{"compound": "hafnium manganese antimonide (HfMnSb₂)", "space_group": "P3̄m1, No. 164", "method": "r2SCAN meta-GGA", "resistivity × MFP, worst axis [×10⁻¹⁶ Ω m²]": 19.2, "spin polarization P of the electric current [%]": 30}
{"compound": "intermetallic Sr₂Pd₂Bi", "space_group": "C2/c, No. 15", "method": "r2SCAN+rVV10", "N(E_F) including spin-orbit coupling [per eV per atom]": 0.40}